## tetragonal scandium nickel carbide (ScNiC2) in No. 129
r2SCAN meta-GGA results
modulus of rigidity (G): 100 GPa
Young's modulus E: 257 GPa

## NaLaSe2 in I41/amd
r2SCAN meta-GGA results
modulus of rigidity (G): 24 GPa
Young's modulus E: 60 GPa

## cubic Tc3Al intermetallic in No. 225
r2SCAN meta-GGA results
modulus of rigidity (G): 83 GPa
Young's modulus E: 226 GPa

## YScCu4Si4 in P4/mmm
DFT (PBE) results
modulus of rigidity (G): 70 GPa
Young's modulus E: 175 GPa

## hexagonal RhBe3 intermetallic in No. 194
r2SCAN meta-GGA results
modulus of rigidity (G): 45 GPa
Young's modulus E: 123 GPa

## antiperovskite Mn3NZn in No. 221
r2SCAN meta-GGA results
modulus of rigidity (G): 79 GPa
Young's modulus E: 198 GPa

## rhombohedral aluminum chromium oxide (Al3CrO6) in No. 167
r²SCAN+U results
modulus of rigidity (G): 154.1 GPa
Young's modulus E: 384 GPa

## BaBe3O4 in P-62c
r2SCAN meta-GGA results
modulus of rigidity (G): 82 GPa
Young's modulus E: 207 GPa

## orthorhombic calcium cobalt silicide (Ca2Co2Si) in No. 71
r2SCAN meta-GGA results
modulus of rigidity (G): 37 GPa
Young's modulus E: 95 GPa

## cubic NiBe3 intermetallic in No. 225
r2SCAN meta-GGA results
modulus of rigidity (G): 87 GPa
Young's modulus E: 221 GPa

## tetragonal europium rhodium iridium arsenide (Eu2Rh3IrAs4) in No. 115
r2SCAN meta-GGA results
modulus of rigidity (G): 27 GPa
Young's modulus E: 74 GPa

## hexagonal yttrium platinum phosphide (YPtP) in No. 187
r2SCAN meta-GGA results
modulus of rigidity (G): 54 GPa
Young's modulus E: 142 GPa